Formula; Case; Method; Remark; Result
thermal ALD of CoAl on Al/Co-terminated CoAl(110) from Co(iPr-amd)2, then Al(CH3CH(CH2)CH3)3; doses: 10 Pa for 2 s then 100 Pa for 10 s, with 5 s purges, iPr-amd: N,N'-diisopropylacetamidinate; a mean-field microkinetic model on optB88-vdW//rev-vdW-DF2 (worse than guessing on published processes); "this model missed its lab check; the precursor already loosens a ligand as it lands; the model has no sink for the precursor's carbon, so any that stays limits growth; no growth of CoAl, with solid C favoured; that may be false, as this functional puts deposition too far uphill"; "net number of Al atoms deposited per unit area per cycle at 100 °C 0.00 atoms/nm²; net number of Co atoms deposited per unit area per cycle at 100 °C 0.00 atoms/nm²; net number of Al atoms deposited per unit area per cycle at 400 °C 0.00 atoms/nm²; net number of Co atoms deposited per unit area per cycle at 400 °C 0.00 atoms/nm²"
thermal ALD of RuAl on Al-terminated RuAl(100) from Ru(acac)2(CO)2, then Al(CH3)2Cl, then H2; doses: 10 Pa for 2 s then 100 Pa for 10 s then 100 Pa for 10 s, with 5 s purges, acac: acetylacetonate; a mean-field microkinetic model on rev-vdW-DF2 (worse than guessing on published processes); "this model missed its lab check; the model has no sink for the precursor's carbon, so any that stays limits growth; saturation is unsure, as dense layers rebuild the surface; no growth of RuAl, with solid Al2O3 favoured; that may be false, as this functional puts deposition too far uphill; not yet steady"; "net number of Al atoms deposited per unit area per cycle at 200 °C 0.016 atoms/nm²; net number of Ru atoms deposited per unit area per cycle at 200 °C 0.00 atoms/nm²; net number of Al atoms deposited per unit area per cycle at 300 °C 0.067 atoms/nm²; net number of Ru atoms deposited per unit area per cycle at 300 °C 0.00 atoms/nm²; net number of Al atoms deposited per unit area per cycle at 400 °C 0.26 atoms/nm²; net number of Ru atoms deposited per unit area per cycle at 400 °C 0.099 atoms/nm²"
thermal atomic layer deposition of Al3Ti from TiBr4 followed by Al(CH3)3 on the Al-terminated Al3Ti(110) surface; doses: 10 Pa for 2 s then 100 Pa for 10 s, with 5 s purges; a mean-field microkinetic model on optB88-vdW//rev-vdW-DF2 (worse than guessing on published processes); "this model missed its lab check; saturation is unsure, as dense layers rebuild the surface; no growth of Al3Ti, with solid TiC favoured; that may be false, as this functional puts deposition too far uphill; not yet steady"; "net number of Al atoms deposited per unit area per cycle at 100 °C -0.016 atoms/nm²; net number of Ti atoms deposited per unit area per cycle at 100 °C 0.013 atoms/nm²"
thermal ALD of CuAl2 on Al-terminated θ-CuAl2(001) from [CuCl]3, then AlH3(N(CH3)3); doses: 10 Pa for 2 s then 100 Pa for 10 s, with 5 s purges; a mean-field microkinetic model on RPBE//rev-vdW-DF2 (worse than guessing on published processes); "this model missed its lab check; growth from the precursor alone may be false; some by-products' volatility is assumed; saturation is unsure, as dense layers rebuild the surface; unlimited, CVD-like growth from an endless supply of gas, off the film's composition; the amount may depend on the film's assumed reach; the co-reactant alone keeps depositing its own metal"; "net number of Al atoms deposited per unit area per cycle at 400 °C 500000 atoms/nm²; net number of Cu atoms deposited per unit area per cycle at 400 °C 82 atoms/nm²"
thermally activated (plasma-free) ALD of RhAl on RhAl(110) exposing both Al and Rh, half-cycles in the order Rh(CH2CHCH2)(CO)2, Al(CH3)3; doses: 10 Pa for 2 s then 100 Pa for 10 s, with 5 s purges; a mean-field microkinetic model on r2SCAN+rVV10//rev-vdW-DF2 (worse than guessing on published processes); "this model missed its lab check; the model has no sink for the precursor's carbon, so any that stays limits growth; no growth of RhAl, with solid C favoured; that may be false, as this functional puts deposition too far uphill; the co-reactant alone keeps depositing its own metal"; "net number of Al atoms deposited per unit area per cycle at 300 °C 0.00 atoms/nm²; net number of Rh atoms deposited per unit area per cycle at 300 °C 0.00 atoms/nm²"
thermally activated (plasma-free) ALD of Al3Sc on Al3Sc(111) exposing both Al and Sc, half-cycles in the order ScBr3, Al(C2H5)3; doses: 10 Pa for 2 s then 100 Pa for 10 s, with 5 s purges; a mean-field microkinetic model on r2SCAN+rVV10//rev-vdW-DF2 (worse than guessing on published processes); "this model missed its lab check; the cycles deposit an excess of the co-reactant's metal, with solid Al4C3 favoured"; "net number of Al atoms deposited per unit area per cycle at 200 °C 27 atoms/nm²; net number of Sc atoms deposited per unit area per cycle at 200 °C 0.060 atoms/nm²"
thermal atomic layer deposition of Al3Ta from sequential pulses of TaF5 and AlH3(N(CH3)3) on the Al-terminated Al3Ta(110) surface; doses: 10 Pa for 2 s then 100 Pa for 10 s, with 5 s purges; a mean-field microkinetic model on rev-vdW-DF2 (worse than guessing on published processes); "this model missed its lab check; some by-products' volatility is assumed; the cycles deposit an excess of the co-reactant's metal, off the film's composition; the co-reactant alone keeps depositing its own metal; the outcome rests on a by-product's vapour pressure, which is very unsure"; "net number of Al atoms deposited per unit area per cycle at 300 °C 63000 atoms/nm²; net number of Ta atoms deposited per unit area per cycle at 300 °C 4.8 atoms/nm²"
thermal ALD of IrAl on Al/Ir-terminated IrAl(110) from IrCl(CO)3, then Al(CH3)3; doses: 10 Pa for 2 s then 100 Pa for 10 s, with 5 s purges; a mean-field microkinetic model on RPBE//rev-vdW-DF2 (worse than guessing on published processes); "this model missed its lab check; growth from the precursor alone may be false; the model has no sink for the precursor's carbon, so any that stays limits growth; saturation is unsure, as dense layers rebuild the surface; unlimited, CVD-like growth from an endless supply of gas, with solid C favoured; not yet steady"; "net number of Al atoms deposited per unit area per cycle at 300 °C 0.51 atoms/nm²; net number of Ir atoms deposited per unit area per cycle at 300 °C 0.51 atoms/nm²"
thermal ALD of NiAl on Al/Ni-terminated NiAl(110) from Ni(Me-amd)2, then Al(N(CH3)2)3, then H2; doses: 10 Pa for 2 s then 100 Pa for 10 s then 100 Pa for 10 s, with 5 s purges, Me-amd: N,N'-dimethylacetamidinate; a mean-field microkinetic model on optB88-vdW//rev-vdW-DF2 (worse than guessing on published processes); "this model missed its lab check; growth from the precursor alone may be false; the precursor already loosens a ligand as it lands; the model has no sink for the precursor's carbon, so any that stays limits growth; unlimited, CVD-like growth from an endless supply of gas, off the film's composition, with solid C favoured"; "net number of Al atoms deposited per unit area per cycle at 300 °C 920 atoms/nm²; net number of Ni atoms deposited per unit area per cycle at 300 °C 5300 atoms/nm²"
thermal ALD of TiAl on Al-terminated γ-TiAl(110) from Ti(N(CH3)2)3Cp, then AlCl3, then H2; doses: 10 Pa for 2 s then 100 Pa for 10 s then 100 Pa for 10 s, with 5 s purges; a mean-field microkinetic model on r2SCAN+rVV10//rev-vdW-DF2 (worse than guessing on published processes); "this model missed its lab check; the model has no sink for the precursor's carbon, so any that stays limits growth; saturation is unsure, as dense layers rebuild the surface; the slab's lower magnetic state isn't used; etching, with solid TiC favoured; that may be false, as this functional puts deposition too far uphill; not yet steady"; "net number of Al atoms deposited per unit area per cycle at 400 °C -0.55 atoms/nm²; net number of Ti atoms deposited per unit area per cycle at 400 °C -0.55 atoms/nm²"